DFT results

trigonal ZrMn2O6 in P-31m, #162, 5 GPa by PBEsol+DMFT (remark: not the ground state) => long-time d-shell moment in the paramagnet (maximum over sites) 2.901 μB, largest instantaneous d-electron local moment 3.103 μB
RuCu8 in I4/mmm by PBEsol+DMFT => long-time d-shell moment in the paramagnet (maximum over sites) 0.418 μB, largest instantaneous d-electron local moment 1.491 μB, quasiparticle mass renormalization 1.216
tetragonal VZrCrRu in P4mm, #99, same cell size and shape as TaZrCrRu by PBEsol+DMFT => long-time d-shell moment in the paramagnet (maximum over sites) 0.895 μB, largest instantaneous d-electron local moment 2.303 μB, quasiparticle mass renormalization 1.616
tetragonal PtRuNi2Si2 in P4mm, #99 by PBEsol+DMFT => long-time d-shell moment in the paramagnet (maximum over sites) 0.276 μB, largest instantaneous d-electron local moment 1.479 μB, quasiparticle mass renormalization 1.310
NiTe in R-3m, +2% uniaxial strain along [1-100], other dimensions held by PBEsol+DMFT => long-time d-shell moment in the paramagnet (maximum over sites) 0.073 μB, largest instantaneous d-electron local moment 1.011 μB, quasiparticle mass renormalization 1.333
trigonal HfRuI6 in P-31m, #162 by PBEsol+DMFT => long-time d-shell moment in the paramagnet (maximum over sites) 0.035 μB, largest instantaneous d-electron local moment 1.202 μB
hexagonal Co6SiGe2 in P-62m, #189 by PBEsol+DMFT => long-time d-shell moment in the paramagnet (maximum over sites) 0.440 μB, largest instantaneous d-electron local moment 1.456 μB, quasiparticle mass renormalization 1.753
orthorhombic WVTe4 in Amm2, #38 by PBEsol+DMFT => long-time d-shell moment in the paramagnet (maximum over sites) 0.784 μB, largest instantaneous d-electron local moment 2.011 μB, quasiparticle mass renormalization 1.752
tetragonal FeS (iron(II) sulfide) in P4/nmm, #129, +1% [100] uniaxial strain by PBEsol+DMFT => long-time d-shell moment in the paramagnet (maximum over sites) 0.261 μB, largest instantaneous d-electron local moment 1.806 μB, quasiparticle mass renormalization 1.442
trigonal Fe7Al2 in P-3m1, #164 by PBEsol+DMFT => long-time d-shell moment in the paramagnet (maximum over sites) 2.293 μB, largest instantaneous d-electron local moment 2.593 μB
PdAu2In in P4/mmm by PBEsol+DMFT => long-time d-shell moment in the paramagnet (maximum over sites) 0.013 μB, largest instantaneous d-electron local moment 0.644 μB, quasiparticle mass renormalization 1.010
tetragonal ScMnAsO in P4/nmm, #129, -0.5% (001) biaxial strain by PBEsol+DMFT => long-time d-shell moment in the paramagnet (maximum over sites) 3.149 μB, largest instantaneous d-electron local moment 3.407 μB
tetragonal Nb2SiGeSe2 in P-4m2, #115 by PBEsol+DMFT => long-time d-shell moment in the paramagnet (maximum over sites) 0.115 μB, largest instantaneous d-electron local moment 1.710 μB, quasiparticle mass renormalization 1.101
orthorhombic HfV3CN3 in Amm2, #38, same cell size and shape as HfNb3CN3 by PBEsol+DMFT => long-time d-shell moment in the paramagnet (maximum over sites) 0.591 μB, largest instantaneous d-electron local moment 1.866 μB, quasiparticle mass renormalization 1.627
alpha-Ti in P63/mmc, -1% uniaxial strain along [11-20] by PBEsol+DMFT => long-time d-shell moment in the paramagnet (maximum over sites) 0.150 μB, largest instantaneous d-electron local moment 1.679 μB, quasiparticle mass renormalization 1.216
cubic Ba2TiNbO6 in Fm-3m, #225, 4 GPa by PBEsol+DMFT => long-time d-shell moment in the paramagnet (maximum over sites) 0.148 μB, largest instantaneous d-electron local moment 1.426 μB, quasiparticle mass renormalization 1.236